According to MS1, the (112̄0) surface plane of layered hexagonal MoMgN₂ (t_film = 4.3 Å) (remark: doubtful: it includes the strain energy of another functional's geometry) has a surface energy σ of 3.0 J/m^2. According to DFT-PBEsol, the (100) surface plane of Sn₂Au₃Sb (space group #15) (t_film = 10.2 Å) has a surface energy σ of 0.4 J/m^2. According to DFT-r2SCAN, the (110) surface of Ni5As (space group C2/m) (12.2 Å film) has an average nearest-neighbor distance ⟨d_NN⟩ of 2.336 Å, a geometric slab thickness excluding atomic radii of 10.52 Å and a shortest nearest-neighbor distance of 2.287 Å. At the DFT (LDA) level, the (100) surface of TaRh2 (space group Cmmm) (3.9 Å film) shows a WF of 4.7 eV. At the DFT-r2SCAN level, cubic Laves phase Fe₂Hf shows a DOS within ~0.4 eV of E_F of 0.462 states/eV per atom, a spin polarisation near the Fermi level of -0.58 % and a maximum site-projected spin moment of 2.456 μB. According to DFT-HSE06, substitutional Sb on the Se site (SbSe) (site 2 of 2) in a sheet of Mo₄S₅Se₂Te (1 out of 8) (remark: doubtful) has a computed maximum gap around the Fermi energy of 1.268 eV. According to DFT-r2SCAN, Co substituting for Fe in FeRhNi6 (space group P4/mmm) (1 in 4) has a DOS within ~0.4 eV of E_F of 1.007 states/eV per atom, a spin polarisation near the Fermi level of -68.95 %, a net spin magnetic moment per cell of 33.26 μB and a maximum site-projected spin moment of 3.150 μB. According to r²SCAN+D3(BJ), the (010) surface plane of ZnCa₅O₆ (space group #12) (t_film = 14.9 Å) has an E_vac − E_VBM of 3.5 eV. At the DFT-HSE06 level, a neutral vacant S site (VS) (site 2 of 3) in a sheet of Bi₅SbS₃Te₆ (periodic cell with 30 atoms) (remark: doubtful: the cells may differ in a second way, such as a distortion that only some of them made, so their differences needn't come from the stated change) shows an E_vac − E_VBM of 5.3 eV. At the DFT-r2SCAN level, the (112̄0) surface plane of Pt₂CoO₆ (space group #162) (t_film = 10.2 Å) shows a net spin moment of 0.4 μB/atom. According to DFT-HSE06, substitutional Hg on the Zn site (HgZn) (site 1 of 2) in Zn₂CdS₃ (space group #160) (1 out of 8) has a computed maximum gap around the Fermi energy of 2.411 eV and a computed gap between the highest occupied and lowest unoccupied levels of 2.411 eV. According to MVS, a neutral Ta-on-In antisite (TaIn) in indium tantalate (space group #109) (periodic cell with 24 atoms) (remark: doubtful: the moment doesn't fit the electron count, so bands are partly filled on this k-mesh) has a computed maximum gap around the Fermi energy of 2.676 eV and a computed gap between the highest occupied and lowest unoccupied levels of 0.000 eV. According to DFT-r2SCAN, the (100) surface plane of GaZrSe (space group #129) (t_film = 3.7 Å) has a surface energy σ of 0.8 J/m^2. At the SOGGA level, Ir₂PtCoGe₂Si₆ (space group #6) shows an E_f of -0.5 eV atom⁻¹. According to DFT-r2SCAN, a neutral native Ba interstitial (Baᵢ) in AgYBaS₂Se (space group #63) (36-atom cell, chemical potentials of the pure elements) (remark: doubtful) has an E_f of 1.9 eV. According to PET-OMAD-S (machine-learned potential), Cl substituting for Se (4-fold site) in BaScCuSe3 (space group Cmcm) (1 in 18) has a substitution energy E_sub of 0.0 eV. At the PET-OMat-S (machine-learned potential) level, the (110) surface plane of CuHf₃ (space group #123) (t_film = 8.8 Å) shows a surface energy σ of 1.6 J/m^2. According to TASK, C40 tantalum digermanide has a DOS within ~0.4 eV of E_F of 0.278 states/eV per atom. According to r²SCAN+D3(BJ), V₃TiO₆ (space group #160) has a DOS within ~0.4 eV of E_F of 0.385 states/eV per atom. According to DFT-PBEsol, the (11-20) surface of ScTe (space group P63/mmc) (4.1 Å film) has a surface energy σ of 0.6 J/m^2. According to r²SCAN+rVV10, InAg₁₂Au₃ (space group #123) has a DOS within ~0.4 eV of E_F of 0.266 states/eV per atom. At the MACE-MPA-0 (machine-learned potential) level, AlCoRuHf (space group #216) (remark: without LO-TO splitting) shows a highest optical phonon frequency at Γ of 293 cm^-1. According to DFT-PBEsol, substitutional Cu on the Si site (CuSi) (site 5 of 5) in silicon carbide (space group #156) (1 out of 35) has a substitution energy E_sub of 5.3 eV. At the rSCAN level, the (101) surface of Ga2Te5 (space group I4/m) (10.3 Å film) shows an electron affinity (EA) of 4.3 eV.